Simulation summary

DFT-HSE06 predicts that Y substituting for Ga in ordered Ga0.125Al0.875N (Cm, No. 8) (an ordered alloy) (remark: this charge state isn't settled) has a nearest-neighbor Y-N distance (charge state 0) of 2.14 Å and an off-centre displacement of the Y atom at charge 0 of 0.06 Å.
DFT-HSE06 predicts that Y substituting for Al in Al7BN8 (Cm, No. 8) (an ordered alloy, on the 4b site with 4 N neighbours at a mean 1.90 Å) has a nearest-neighbor Y-N distance (charge state -2) of 2.17 Å and an off-centre displacement of the Y atom at charge -2 of 0.13 Å.
DFT-HSE06 gives Y substituting for In in wurtzite InN a nearest-neighbor Y-N distance (charge state 0) of 2.22 Å and an off-centre displacement of the Y atom at charge 0 of 0.03 Å.
DD-RSH-CAM predicts that Y substituting for Al in ordered Sc0.125Al0.875N (Cm, No. 8) (an ordered alloy, on the 2a site with 4 N neighbours at a mean 1.91 Å) (remark: this charge state isn't settled) has a nearest-neighbor Y-N distance (charge state +1) of 2.15 Å, an off-centre displacement of the Y atom at charge +1 of 0.13 Å, a nearest-neighbor Y-N distance (charge state 0) of 2.17 Å, an off-centre displacement of the Y atom at charge 0 of 0.06 Å, a nearest-neighbor Y-N distance (charge state -1) of 2.17 Å and an off-centre displacement of the Y atom at charge -1 of 0.19 Å.